Crystal & Symmetry & Case & Method & Remark & Result \\
\hline
Si(100)-(2×1) surface with every surface dimer terminated by one H per atom & - & etch step (*Si)2(*SiH)SiF + HF(g) + H2O(g) → (*Si)(*SiH)SiF2 + *SiH + H2O(g) (HF breaking the Si-Si back bond, with H2O as the proton's relay), 1.18 nm² cell & rev-vdW-DF2//r²SCAN+rVV10 & not checked against measurements & co-adsorption energy of both molecules before reaction (negative if bound) -0.83 eV; reaction energy (from the separated reactants to the separated products) -0.74 eV; reaction energy (from the separated reactants to the adsorbed products, before desorption) -1.04 eV; desorption energy of the gaseous product 0.30 eV \\
gold & Fm-3m & freestanding 4.05 nm (111) film, 17 atomic layers, 300 K, current along [10-1], by projection on atomic spheres & DFT-r2SCAN & - & share of the ballistic conductance (layer 7 from the top) 5.9 %; share of the ballistic conductance (layer 8 from the top) 5.9 %; share of the ballistic conductance (layer 9 from the top) 5.9 %; share of the ballistic conductance (layer 10 from the top) 5.9 %; share of the ballistic conductance (layer 11 from the top) 5.9 %; share of the ballistic conductance (layer 12 from the top) 5.9 % \\
amorphous In-Ga-O with In:Ga = 2:1 & - & In atom (neighbours O at 2.05, 2.09, 2.12, 2.20 and 2.22 Å; nearest metal Ga at 3.10 Å), defect-free, quenched sample 2 & HSE06 ΔSCF on r²SCAN geometries & not checked against measurements; a learned potential made the glass & core-level In 3d binding-energy shift (relative to its element's mean in the defect-free film) -0.01 eV \\
single Ir adatom on 4H-SiC(0001), with one H on each top Si atom & - & - & rev-vdW-DF2 & the same calculation in r2SCAN+rVV10 missed its lab check on metal adatoms; the adatom is metastable, as it's lower once it enters or rearranges the surface; it has partly or wholly broken a bond of the surface & adsorption energy from the free atom (negative if bound) -4.365 eV \\
vanadium on W's site in free-standing monolayer WS2 (2H) under 2% biaxial compression & - & - & DFT-HSE06 & such values missed their lab check & transition level above valence band (0/-1) 0.67 eV; transition level below conduction band (0/-1) 1.88 eV; transition level relative to the vacuum level (0/-1) -5.37 eV \\
polar dissociation of an isolated ZrF(OH) molecule to Zr(OH)⁺ and F⁻ by electron impact & - & - & r²SCAN-D4//ωB97X-D3(BJ) & not checked against measurements; a ground state's spin is unsure & thermochemical threshold energy at 0 K 9.58 eV \\
ZnTe & F-43m & Sn on Zn's site & r²SCAN+rVV10 with HSE06 band edges & - & zero phonon line (electron capture at charge +1) 1.28 eV; relaxation energy (electron capture at charge +1) 0.46 eV; emission width at 300 K (electron capture at charge +1) 0.37 eV \\
a-InGaZnO4 at a low density of 4.75 g/cm³ & - & O vacancy (charge +1; the missing O was bonded to 2 In, 1 Ga and 1 Zn; nearest metals Ga at 2.1 Å, In at 2.1 Å, Zn at 2.6 Å, In at 2.6 Å and Zn at 3.5 Å) & DFT-r2SCAN & not checked against measurements; a learned potential made the glass; this form is never the stable one in HSE06 & standard deviation of the whole ESR pattern from In, Ga and H hyperfine splittings 208.8 mT; standard deviation of the whole ESR pattern from In, Ga and H hyperfine splittings (without the nucleus that adds most) 33.9 mT; participation ratio of the spin (as a share of a cell of about 170 atoms) 0.067 \\
reaction Ni(CH2CHCH2)Cp(g) + 5 Al(CH3)3(g) → NiAl3(s) + 2 AlCp(g) + 13/2 C2H2(g) + 16 H2(g) & - & - & optB88-vdW//rev-vdW-DF2 & this method missed its lab check, putting depositions too far uphill & electronic reaction energy 21.33 eV; reaction free energy with each gas at 1 bar (200 °C) 8.56 eV; reaction free energy with each gas at 1 bar (300 °C) 6.52 eV; reaction free energy with each gas at 1 bar (400 °C) 4.45 eV \\
bare (0001) face of cobalt & - & TiCl4 adsorbed, 0.84 nm² cell & transition-state theory on optB88-vdW//r²SCAN+rVV10 & not checked against measurements & Arrhenius activation energy of molecular desorption (250 °C) 2.23 eV; log10 of the rate constant of molecular desorption in s⁻¹ (150 °C) -9.6; log10 of the rate constant of molecular desorption in s⁻¹ (250 °C) -4.5; log10 of the rate constant of molecular desorption in s⁻¹ (350 °C) -1.1; log10 of the rate constant of molecular desorption in s⁻¹ (450 °C) 1.4 \\
amorphous Al2O3 with 7.2 OH per nm² & - & surface O atom (bonded to H and 2 Al; donating an H bond to O; 1.3 Å below the surface's top heavy atom) & HSE06 ΔSCF on r²SCAN+rVV10 geometries & one small patch, and a learned potential made the glass; the surface is metastable, as it has a lower form & core-level O 1s binding energy (from the vacuum level, calibrated to one measured line) 537.30 eV; core-level O 1s binding-energy shift (relative to the substrate's own line) 1.31 eV \\
CH2C(O)CHC(CH2)O on Mo(111) & - & - & optB88-vdW//rev-vdW-DF2 & the same calculation in rev-vdW-DF2 missed its lab check & formation energy (against CH4(g), H2O(g) and H2(g)) 2.57 eV \\
thin melt-and-quench Al2O3 overlayer on the (010) surface of MnP-type PtSi & - & layer of 49 atoms per nm², mean of 2 samples, 134 Å² surface cell & r²SCAN + Boltzmann transport & this method missed its lab check on pure metals; a learned potential made the layer & diffuseness 1 - p of electron scattering (share of drift momentum lost, 0 if specular) 0.845; added resistivity times thickness per surface of a thick film (averaged over current directions) 24.61 μΩ cm nm; added resistivity times thickness per surface of a thick film (current along [100]) 23.03 μΩ cm nm; added resistivity times thickness per surface of a thick film (current along [001]) 26.20 μΩ cm nm \\
dissociation of TaBr5* into TaBr4* and Br* on N-terminated ε-TaN(10-11) & - & - & RPBE//rev-vdW-DF2 & it probably has a faster way to split; a reactant or product has no intact minimum & energy of the transition state relative to the gas-phase reactant -2.34 eV \\
amorphous HfO2 with 6.7 OH per nm² & - & reaction O-[C5H13O2Si]* + Ru(EtCp)2 → O-Ru(EtCp)* + [C5H13O2Si]EtCp* (Ru(EtCp)2 = bis(ethylcyclopentadienyl)ruthenium) at a full inhibitor layer of trimethoxy(propyl)silane (bound by Si(nPr)(OMe)3 + H* → SiC5H13O2* + CH4O; 2.5 per nm²), less one molecule per cell,, 1.19 nm² cell, gas at 10 Pa & transition-state theory on ωB97M-V//r²SCAN+rVV10 & not checked against measurements; from a constrained structure, not a true saddle; one patch of a glass that a learned potential made; with estimated vibrations & log10 of the rate constant of the reaction from the adsorbed state in s⁻¹ (250 °C) -45.8 \\
a regular Si-O bond near the interface of amorphous SiO2 on amorphous InGaZnO4 & - & 0.4 Å into the amorphous InGaZnO4 from interface 1, total charge 0, reaction: Si-O + H2 → Si-H + H-O & DFT-r2SCAN & one path at one site in one model; only H's modes are counted; not checked against measurements & zero-point correction to the forward barrier (with hydrogen) -0.014 eV; zero-point correction to the forward barrier (with deuterium) -0.010 eV; zero-point correction to the reverse barrier (with hydrogen) -0.121 eV; zero-point correction to the reverse barrier (with deuterium) -0.085 eV; zero-point correction to the reaction energy (with hydrogen) 0.107 eV; zero-point correction to the reaction energy (with deuterium) 0.076 eV \\